| Compound | Space group | Case | Method | Remark | Result |
|---|---|---|---|---|---|
| anation of [Ce(H2O)8]³⁺ by C6H8N3O2⁻ in aqueous medium to yield [Ce(C6H8N3O2)(H2O)7]²⁺ and H2O | - | ligand, in any protonation state: L-histidinate | ωB97M-V/SMD//B3LYP-D4 with no outer waters | this method missed its lab check; the method's mean absolute error on like measurements is 9.3 log units | log₁₀ K_bind (25 °C) 9.8; standard Gibbs free energy of reaction at 25 °C -56.1 kJ mol⁻¹ |
| single Cu adatom on a pseudomorphic Cu bilayer on the Pt(111) surface | - | - | GGA-PBEsol | not checked against measurements; it's partly embedded in the top layer; the added element's arrangement is assumed | surface exchange barrier 0.114 eV |
| a 2-atom Fe cluster on Si(100)-(2×1), with one H on each dimer atom | - | lowest form found, including any reaction with the surface | GGA-PBEsol | the same calculation in r2SCAN+rVV10 missed its lab check; an atom lies within the surface; the lowest form lies wholly beneath the top layer; it reacts with the surface, and a lower structure may well be missing | island binding energy per atom with respect to well-separated adatoms (> 0 if bound) 0.10 eV; E_form per atom (vs. bulk metal) 1.23 eV; Eb/n relative to isolated gas-phase atoms (positive = bound) 4.43 eV |
| Si–Si bond cleavage by aqueous NH2O⁻ at the (100)-like SiF2-Si edge site of the H-terminated Si10 cage cluster | - | 3 further explicit waters, etchant at 1 mol/L, associative path | ωB97M-V/SMD//B3LYP-D4 | this method missed its lab check | first-intermediate (adduct) electronic energy relative to the free reactants -124.6 kJ mol⁻¹; electronic energy of TS2 (Si–O bond formation) relative to separated reactants -95.5 kJ mol⁻¹; electronic energy of the second intermediate (adduct) relative to the isolated reactants -103.6 kJ mol⁻¹; electronic energy ΔE of the third TS (transfer of H) measured from the isolated reactants -101.9 kJ mol⁻¹; electronic energy change from the isolated reactants to intermediate 3 (adduct) -130.3 kJ mol⁻¹; electronic energy of the fourth intermediate relative to the separated reactants (with the bond broken and a new group on the center) -140.7 kJ/mol |
| rhombohedral LaAlO3 | R-3c, No. 167 | substitutional manganese impurity at the aluminum site, net spin 3 μB at charge +1 and 4 μB at charge 0 | DD-r²SCAN | - | offset ΔQ of the potential energy curve minima for charge states +1 and 0 2.35 amu^½ Å; largest atomic displacement between the +1 and 0 charge states 0.18 Å |
| (2×1) Ge(100) with one hydrogen atom chemisorbed on each atom of the surface dimers | - | etch step (*Ge)2GeI2 → the surface without it + GeI2(g) (GeI2 leaving; once the site has reacted with 1 HI), 1.28 nm² cell | r²SCAN+rVV10 | - | ΔZPE (separated products minus reactants) -0.05 eV |
| ZrSi2 | Cmcm, No. 63 | isolated 1.83 nm thick (001) slab, 10 atomic layers, 300 K, current along [100] | PBEsol on rescaled r²SCAN geometries | not checked against measurements | Sharvin conductance per unit width 5.96 G₀/nm; ballistic conductance per unit cross-sectional area 0.254 ×10¹⁵ S/m²; bulk-normalized ballistic conductance per area 0.747; (σ/τ)/(σ/τ)_bulk at equal constant τ 0.471 |
| aqueous [VO(C6H5O7)(H2O)2]⁻ ion | - | distorted octahedral, doublet, ligand bound by 1 alcohol O and 2 carboxyl O, protonated at carboxyl O; ligand, in any protonation state: citrate | B3LYP-D4/C-PCM with no outer waters | - | max. harmonic vib. freq. 3813 cm⁻¹ |
| baddeleyite (ZrO2) | - | yttrium–yttrium complex (Y_Zr–Y_Zr), charge -1, spin 1/2, about C1 symmetry, nucleus: O with 2 Zr at 2.00 to 2.10 Å and 1 Y at 2.18 Å, 2.86 Å from the atom with the most spin | HSE06 | this charge is never the stable one | net p-electron spin within the atom's projector augmented-wave sphere 0.018 electrons |
| monoclinic HfO2 | P21/c | Ti on Hf's site next to interstitial O, charge -1, spin 1/2, about C1 symmetry, nucleus: Ti with 7 O at 1.86 to 2.52 Å, part of the defect, 3.61 Å from the atom with the most spin | r²SCAN on HSE06 geometries | not checked against measurements; this charge is never the stable one; the sign means little, as η is near 1 | quadrupole coupling constant eQV_zz/h for titanium-47 -26.1 MHz |
| β-Si3N4(0001) with 6.0 NH2 and 6.0 NH per nm² | - | C atom (in a molecule with no bond to the surface; bonded to 2 H and 2 C) of intact adsorbed Si(nPr)(OMe)3, coverage 0.67 per nm² | r²SCAN ΔSCF on r²SCAN+rVV10 geometries | not checked against measurements | core-level C 1s binding-energy shift (relative to C bonded to 2 H and 2 C in gaseous Si(nPr)(OMe)3) -0.80 eV; initial-state part of the C 1s shift (relative to C bonded to 2 H and 2 C in gaseous Si(nPr)(OMe)3) 0.02 eV; final-state (screening) part of the C 1s shift (relative to C bonded to 2 H and 2 C in gaseous Si(nPr)(OMe)3) -0.82 eV |
| initially bare hexagonal La2O3(0001), after adsorbing 3.3 HCl per nm² | - | 1.20 nm² cell | r²SCAN+rVV10 | a rebuilt layer, which a real surface needn't reach | ⟨q_Bader⟩, added Cl, CN_La = 3 -0.77 e; mean bonded Cl-La interatomic distance, added Cl attached to 3 La 3.004 Å |
| Al8SbAs7 | F-43m, No. 216 | substitutional hydrogen impurity at the arsenic site, an ordered alloy, on the 24g site with 4 Al neighbours at a mean 2.47 Å, in the growth that favours it most, with chemical potentials relative to the elements of -0.71 eV for H and -1.25 eV for As | r²SCAN with HSE06 band edges | not checked against measurements | formation energy E_f of the defect with charge +2 for a Fermi level at the top of the valence band 1.55 eV; formation energy E_f of the defect with charge +1 for a Fermi level at the top of the valence band 2.36 eV; formation energy E_f of the defect with charge 0 for a Fermi level at the top of the valence band 2.82 eV; formation energy E_f of the defect with charge -1 for a Fermi level at the top of the valence band 4.36 eV; formation energy E_f of the defect with charge -2 for a Fermi level at the top of the valence band 6.07 eV; formation energy for EF in the middle of the band gap 2.82 eV |
| InGaZnO4 | P2/m | Al on Zn's site next to a vacancy of In, with its cations ordered, on the In site with 6 O neighbours at a mean 2.19 Å, net spin 2 μB at charge 0 and 1 μB at charge -1 | HISS | one charge is never the lowest (negative U); the same atoms are lower as another defect; the spin is unsure; such barriers missed their lab check, and real ones can be far lower | Marcus barrier height for electron trapping at the defect with charge 0 0.23 eV; classical barrier for hole capture at charge state -1 (configuration-coordinate diagram) 0.00 eV; Marcus-theory energy barrier to hole capture, initial charge -1 0.00 eV |
| the reaction Rh(acac)3* → Rh(acac)2* + acac* on Rh(111) precovered with 3.8 CO per nm² | - | 1.57 nm² cell, acac: acetylacetonate | optB88-vdW//rev-vdW-DF2 | the same calculation in rev-vdW-DF2 missed its lab check on clean surfaces' barriers; DFT didn't follow the whole path; the clean surface's value is doubtful | ETS(covered) − ETS(clean), both relative to the gas phase -0.21 eV |
| aqueous cleavage of the Si-P bond of SiH2(OH)-PH2 (a cluster model of phosphorus-doped silicon) by water (helped by NH3) | - | 3 further explicit waters, etchant at 1 mol/L, associative path | DLPNO-CCSD(T)/CBS//B3LYP-D4 plus ωB97M-V/SMD solvation | this method missed its lab check | free energy of the pre-reaction complex with respect to the isolated reactants at 25 °C 22.2 kJ mol⁻¹; relative Gibbs energy of TS1 (Si-O bond forming and H transfer, 25 °C, separated reactants taken as zero) 59.9 kJ mol⁻¹; G(first intermediate, adduct) − G(separated reactants) at 25 °C 42.5 kJ mol⁻¹; Gibbs free energy change ΔG on going from the separated reactants to the second TS (Si–P scission) at 25 °C 46.5 kJ mol⁻¹; ΔG(separated reactants → Int2) at 25 °C, with the bond cleaved and a new substituent on the central atom 17.4 kJ mol⁻¹; ΔG‡ for H transfer via TS3 measured from the separated reactants at 25 °C 27.9 kJ mol⁻¹ |